{"compound": "amorphous form of InGaZnO4", "system": "O atom (neighbours In at 2.08 Å (which has 5 O), In at 2.17 Å (5 O), In at 2.19 Å (5 O), Zn at 2.25 Å (5 O); 2.54 Å from the defect) at an O vacancy (charge +1; the missing O was bonded to 3 In and 1 Ga; nearest metals In at 2.1 Å, In at 2.3 Å, Ga at 2.3 Å, In at 2.5 Å and Ga at 3.4 Å)", "method": "LAK on r²SCAN geometries", "remark": "a learned potential made the glass; it may ionize in a larger cell; this form is never the stable one in HSE06", "net s spin on the atom (in its PAW sphere) [electrons]": 0.007, "net p spin on the atom (in its PAW sphere) [electrons]": 0.026}